Calculated properties

With DFT (r2SCAN), we obtain for the 121Sb Mössbauer spectrum of Zr5PtSb3 (P63/mcm) a Sb Mössbauer shift δ (w.r.t. InSb) of 1.84 mm/s, a Sb quadrupole coupling constant of -1.52 mm/s, an electric field gradient Vzz at Sb of 3.46 ×10²¹ V/m² and an asymmetry parameter of the electric field gradient at Sb of 0.57.
Calculations on Sr6Ag2Al (Fmmm) with DFT (r2SCAN) yield an interband contribution to ε2 at 3 eV of 3.8 and an interband contribution to ε2 at 5 eV of 3.0.
With DFT (r2SCAN), we obtain for RbCeO(AsO4) (C2/c) an energy above the ground-state hull of 16 meV atom⁻¹, a crystal binding energy relative to isolated atoms of 5.14 eV per atom and a density of 4.61 g/cm^3.
Calculations on NaTl3Tc2O8 (C2/m) with DFT (r2SCAN) yield a modulus of the Tc atomic spin moment with SO coupling of 0.40 μ_B and a total spin moment M_spin with spin–orbit coupling (SOC) of 1.99 μB per formula unit.
Calculations on LaRuIr2Ga4 (R-3m) with DFT (r2SCAN) yield an interband contribution to ε2 at 3 eV of 13 and an interband contribution to ε2 at 5 eV of 7.5.
Calculations on Nb6WIr (Amm2) with DFT (r2SCAN) yield an E_f of -0.2 eV per atom.
With r²SCAN+rVV10, we obtain for C6H11Cl3O2 (P21) an E_f of -0.4 eV per atom.
With DFT (r2SCAN), we obtain for Y2Zr3Sn4 (P21/c) a DOS at EF with SOC of 0.65 per eV per atom.
Calculations on TiTaB (Cmcm) with DFT (r2SCAN) yield a Ta quadrupolar coupling magnitude of 263 MHz, a Ta NQR frequency ν_NQR (highest line) of 53.5 MHz and an electric field gradient Vzz at B of 0.03 ×10²¹ V/m².
With DFT (r2SCAN), we obtain for Y3Mg3Ni2 (C2/m) an Y 4d electron count per atom (filled states) of 2.4, an occupied Y 4d band center relative to the Fermi level of -1.48 eV, a Ni 3d electron count per atom (filled states) of 9.0 and an occupied Ni 3d band center relative to the Fermi level of -1.83 eV.
Calculations on Sc3Ru2Cu (P4/mmm) with DFT (r2SCAN) yield a CIE L* of 74, a color coordinate a* of -3, a yellowness (b*) of -1 and a chroma (C*ab) of 3.
With r²SCAN+U, we obtain for MgAlCrO4 (Imma) an avg. spin mag. moment per Cr (own + induced) of 3 μ_B.
Calculations on Cs2ReClF5 (I4mm) with r²SCAN shifted to the HSE06 gap yield a refractive index extrapolated to infinite wavelength of 1.56, an ε∞ of 2.44, a real refractive index (589 nm) of 1.58, a zero-frequency electronic birefringence Δn(0) of 0.052, a birefringence Δn at 589 nm of 0.057 and a constringence of 59.
Calculations on ZrMnRh2 (Fm-3m) with DFT (r2SCAN) yield a cell volume per atom of 16 Å³/atom.
With hybrid DFT (HSE06), we obtain for Sm5Pt2O12 (C2/m) (remark: 4f moments left out) a magnitude of the largest Pt magnetic moment within atomic spheres of 0.20 μ_B.
With r²SCAN with spin–orbit coupling, we obtain for Li2PaF7 (C2/c) a valence-band spin splitting of 0.00 meV, a linear spin-splitting coefficient for holes of 0.00 eV Å, a conduction band spin-splitting energy of 0.00 meV and a spin-splitting coefficient α for conduction electrons of 0.00 eV Å.
With r²SCAN shifted to the HSE06 gap, we obtain for BiAl2BO6 (C2/c) a threshold energy for direct absorption of 1 per micrometer of 5.10 eV, a calculated energy difference ΔE (absorption onset minus band gap) of 0.43 eV, a threshold energy for direct absorption of 10 per micrometer of 5.30 eV, a direct contribution to the absorption coefficient at 589 nm of 0.00 per μm and a photovoltaic efficiency limit of a 0.5 μm film from direct optical transitions of 0.0 %.
Calculations on Ag3BiSe4 (C2/m) with hybrid DFT (HSE06) yield a calculated band-gap energy of 0.0 eV.
Calculations on YBiTe (P4/nmm) with r²SCAN+rVV10 yield a stiffness coefficient c11 of 110 GPa, a stiffness coefficient c12 of 65.1 GPa, a stiffness coefficient c13 of 27.3 GPa, a stiffness coefficient c33 of 114 GPa, a stiffness coefficient c44 of 25.7 GPa and a stiffness coefficient c66 of 66.4 GPa.
With r²SCAN+rVV10 shifted to the HSE06 gap, we obtain for Ba5PdSe4 (I4/mmm) a refractive index extrapolated to infinite wavelength of 2.74, an ε∞ of 7.49, a real refractive index (589 nm) of 2.75, a zero-frequency electronic birefringence Δn(0) of 0.386, a birefringence Δn at 589 nm of 0.211 and a threshold energy for direct absorption of 1 per micrometer of 0.72 eV.
With DFT (r2SCAN), we obtain for breithauptite (NiSb) (P63/mmc) a Bader volume averaged over Ni sites of 12.8 Å3 and a Bader volume averaged over Sb sites of 21.5 Å3.
With r²SCAN+rVV10, we obtain for C4H8ClLiO2 (P212121) a Cl 3p electron count per atom (filled states) of 5.8 and a Cl 3p-band center vs. VBM (occupied states) of -0.89 eV.
With r²SCAN shifted to the HSE06 gap, we obtain for NaSr2MnH6 (Fm-3m) a refractive index extrapolated to infinite wavelength of 2.07, an ε∞ of 4.28, a real refractive index (589 nm) of 2.15, a constringence of 17, a threshold energy for direct absorption of 1 per micrometer of 3.33 eV and a calculated energy difference ΔE (absorption onset minus band gap) of 0.27 eV.
Calculations on Zn4Al (I4/m) with DFT (r2SCAN) yield a CIE L* of 93, a color coordinate a* of 10, a yellowness (b*) of 6 and a chroma (C*ab) of 11.
With r²SCAN+rVV10, we obtain for LuGaSe2 (R-3m) an effective hole mass parallel to the ab plane of 0.26 m_0 and a m*h,∥c of 0.15 m_0.
With DFT (r2SCAN), we obtain for La2SnSi2 (Cmmm) a reflection dip wavelength λ_dip of 460 nm and a reflectivity at the dip of 45 %.
With DFT (r2SCAN), we obtain for Cu3Au2Ge (Cmmm) an electronic DOS at the Fermi energy of 0.28 per eV per atom.
With DFT (r2SCAN), we obtain for TaFeSi (Pnma) an E_f of -0.5 eV per atom.
With DFT (r2SCAN), we obtain for Hf8C5 (R-3m) a ρλ along the worst axis of 32.4 ×10⁻¹⁶ Ω m².
Calculations on fluorite-type manganese difluoride with r²SCAN+U yield a separation of the two highest valence bands in the VBM spin channel of 0.08 eV.
Calculations on Fr2NaAmF6 (Fm-3m) with DFT (r2SCAN) yield a magnetization of 0.35 T.
With DFT (r2SCAN), we obtain for Y2NbRh5Ga2 (P4/mbm) an interband contribution to ε2 at 0.5 eV of 65, an interband contribution to ε2 at 0.75 eV of 43, an interband contribution to ε2 at 1 eV of 32, an interband contribution to ε2 at 1.25 eV of 24, an interband contribution to ε2 at 1.5 eV of 23 and an interband contribution to ε2 at 2 eV of 18.